Simulation summary

With PBEsol, we obtain for Re$_{2}$CoZn (P4mm, no. 99) (in the Mn$_{2}$CoZn lattice) a mean density of states in a window of roughly ±0.2 eV centred on E$_{F}$ of 0.764 states/eV per atom and an avg. Fermi velocity v$_{F}$ of 3.531 10⁵ m/s.
With LDA, we obtain for tungsten monophosphide (P6$_{3}$/mmc, no. 194) (input structure: wurtzite (B4)) a mean density of states in a window of roughly ±0.2 eV centred on E$_{F}$ of 0.949 states/eV per atom and an avg. Fermi velocity v$_{F}$ of 4.030 10⁵ m/s.
With LDA, we obtain for Sc$_{3}$SeS$_{2}$ (Immm, no. 71) a mean density of states in a window of roughly ±0.2 eV centred on E$_{F}$ of 0.497 states/eV per atom.
With r2SCAN, we obtain for TaZnGe$_{2}$ (P4/nmm, no. 129) a mean density of states in a window of roughly ±0.2 eV centred on E$_{F}$ of 0.427 states/eV per atom.
Calculations on Nb$_{2}$Ru$_{2}$CN$_{2}$ (Imm2, no. 44) with PBEsol yield a mean density of states in a window of roughly ±0.2 eV centred on E$_{F}$ of 0.505 states/eV per atom.
Calculations on HfAgGa (P$\bar{6}$m2, no. 187) (in the HfAgSi lattice) with rSCAN yield a mean density of states in a window of roughly ±0.2 eV centred on E$_{F}$ of 0.434 states/eV per atom and an avg. Fermi velocity v$_{F}$ of 5.658 10⁵ m/s.
With r2SCAN-L, we obtain for HfTi$_{2}$Rh$_{2}$NiAl$_{3}$ (Amm2, no. 38) a mean density of states in a window of roughly ±0.2 eV centred on E$_{F}$ of 0.422 states/eV per atom.
Calculations on GeV$_{3}$C$_{3}$Sn (Amm2, no. 38) with PBEsol yield a mean density of states in a window of roughly ±0.2 eV centred on E$_{F}$ of 0.653 states/eV per atom, a Voigt–Reuss–Hill shear modulus of 26.60 GPa, a Young's modulus (Voigt–Reuss–Hill average) of 74.96 GPa, a Voigt-Reuss-Hill Poisson ratio ν$_{VRH}$ of 0.409, a longitudinal sound speed in the polycrystalline material of 5.622 km s⁻¹ and a v$_{t}$ (polycrystal) of 2.206 km s⁻¹.
Calculations on Mn$_{2}$CoSi (F$\bar{4}$3m, no. 216) (in the Mn$_{2}$RuSi lattice) with OFR2 (remark: doubtful) yield a mean density of states in a window of roughly ±0.2 eV centred on E$_{F}$ of 0.601 states/eV per atom, an avg. Fermi velocity v$_{F}$ of 1.967 10⁵ m/s, a near-E$_{F}$ spin polarization of 99.77 % and a largest single-site spin moment (m$_{max}$) of 2.938 μ_B.
With r2SCAN+SOC, we obtain for Ga$_{2}$NSb (Pmc2$_{1}$, no. 26) a mean density of states in a window of roughly ±0.2 eV centred on E$_{F}$ of 0.163 states/eV per atom.
With LAK, we obtain for Ti2WNi (P4/mmm) a mean density of states in a window of roughly ±0.2 eV centred on E$_{F}$ of 0.827 states/eV per atom and an avg. Fermi velocity v$_{F}$ of 3.696 10⁵ m/s.
With LDA, we obtain for MgLa$_{3}$Y$_{2}$ (P4/mmm, no. 123) a mean density of states in a window of roughly ±0.2 eV centred on E$_{F}$ of 1.419 states/eV per atom.
With HSE06, we obtain for aluminium monotelluride (Fm$\bar{3}$m, no. 225) (in the GaTe lattice) a mean density of states in a window of roughly ±0.2 eV centred on E$_{F}$ of 0.434 states/eV per atom and an avg. Fermi velocity v$_{F}$ of 9.852 10⁵ m/s.
With vdW-DF3-opt1, we obtain for L21 HfNi$_{2}$Al a mean density of states in a window of roughly ±0.2 eV centred on E$_{F}$ of 0.704 states/eV per atom and an avg. Fermi velocity v$_{F}$ of 3.909 10⁵ m/s.
Calculations on HfFe$_{4}$Pd (F$\bar{4}$3m, no. 216) (under +4.5% shear between [110] and [001]) with r2SCAN yield a mean density of states in a window of roughly ±0.2 eV centred on E$_{F}$ of 0.715 states/eV per atom, a near-E$_{F}$ spin polarization of -65.11 %, a largest single-site spin moment (m$_{max}$) of 2.676 μ_B, an energy relative to the unstrained structure of 7.903 meV/atom and a σ$_{shear}$ of 4.176 GPa.
Calculations on CaNi2Cd (R-3m) with HSE06 yield a mean density of states in a window of roughly ±0.2 eV centred on E$_{F}$ of 0.330 states/eV per atom and an avg. Fermi velocity v$_{F}$ of 7.248 10⁵ m/s.
With r2SCAN, we obtain for W$_{2}$MoSi$_{2}$C$_{5}$ (P3m1, no. 156) a mean density of states in a window of roughly ±0.2 eV centred on E$_{F}$ of 0.381 states/eV per atom.
With PBEsol, we obtain for Sc$_{4}$B$_{2}$SbTe (P$\bar{6}$m2, no. 187) (in the Sc$_{4}$C$_{2}$SbTe lattice) a mean density of states in a window of roughly ±0.2 eV centred on E$_{F}$ of 0.742 states/eV per atom.
Calculations on Zr$_{2}$VC (P$\bar{6}$m2, no. 187) with LDA yield a mean density of states in a window of roughly ±0.2 eV centred on E$_{F}$ of 1.208 states/eV per atom.
Calculations on TaMo4 (I4/m) (+3.6% biaxial strain in the (001) plane) with HSEsol yield a mean density of states in a window of roughly ±0.2 eV centred on E$_{F}$ of 0.408 states/eV per atom, an energy relative to the unstrained structure of 68.77 meV/atom and an avg. in-plane stress (+ = tension) of 18.40 GPa.
Calculations on ordered Sn$_{0.5}$Ge$_{0.5}$C$_{3}$ (P3m1, no. 156) with LDA yield a mean density of states in a window of roughly ±0.2 eV centred on E$_{F}$ of 0.139 states/eV per atom.
With TPSS, we obtain for Nb$_{3}$Pd (Pm$\bar{3}$n, no. 223) a mean density of states in a window of roughly ±0.2 eV centred on E$_{F}$ of 1.255 states/eV per atom.
Calculations on LaIr$_{2}$P$_{2}$ (I4/mmm, no. 139) (under an applied pressure of 6 GPa) with PBEsol yield a mean density of states in a window of roughly ±0.2 eV centred on E$_{F}$ of 0.547 states/eV per atom.
With LAK, we obtain for Na2RuBr6 (Fm-3m) a mean density of states in a window of roughly ±0.2 eV centred on E$_{F}$ of 0.571 states/eV per atom, a near-E$_{F}$ spin polarization of -100 % and a largest single-site spin moment (m$_{max}$) of 1.474 μ_B.
Calculations on TaRu$_{5}$Si$_{4}$ (P4/mmm, no. 123) (under an applied pressure of 4 GPa) with SCAN+rVV10 yield a mean density of states in a window of roughly ±0.2 eV centred on E$_{F}$ of 0.326 states/eV per atom.
With r2SCAN, we obtain for ScAgCuSi (F$\bar{4}$3m, no. 216) (in the ScAgCuAl lattice) a mean density of states in a window of roughly ±0.2 eV centred on E$_{F}$ of 0.303 states/eV per atom, an avg. Fermi velocity v$_{F}$ of 7.667 10⁵ m/s, a direction-averaged Drude plasma frequency of 5.517 eV and a (ρλ)_avg over directions of 13.03 10⁻¹⁶ Ω m².
With WC, we obtain for Sr$_{2}$SnPbSi (Pm, no. 6) ((010) in-plane biaxial strain of -2.4%) a mean density of states in a window of roughly ±0.2 eV centred on E$_{F}$ of 0.359 states/eV per atom.
With BEEF-vdW, we obtain for Hf2TiN2 (R-3m) (+1.12% shear strain between [0001] and [1-100]) (remark: doubtful: the average over energy may be far from the value at the Fermi level itself, and can even change the other way) a mean density of states in a window of roughly ±0.2 eV centred on E$_{F}$ of 0.488 states/eV per atom.
With TASK, we obtain for HgSnGaF6 (P3) a mean density of states in a window of roughly ±0.2 eV centred on E$_{F}$ of 0.394 states/eV per atom.
Calculations on NbPt$_{2}$ (I4/mmm, no. 139) with LDA yield a mean density of states in a window of roughly ±0.2 eV centred on E$_{F}$ of 0.486 states/eV per atom and an avg. Fermi velocity v$_{F}$ of 4.647 10⁵ m/s.
Calculations on MgZn$_{2}$Sb$_{2}$ (P$\bar{3}$m1, no. 164) with MS2 yield a mean density of states in a window of roughly ±0.2 eV centred on E$_{F}$ of 0.177 states/eV per atom.
Calculations on Pt$_{4}$ZnGe$_{2}$ (P4/mmm, no. 123) with HSE06 yield a mean density of states in a window of roughly ±0.2 eV centred on E$_{F}$ of 0.258 states/eV per atom.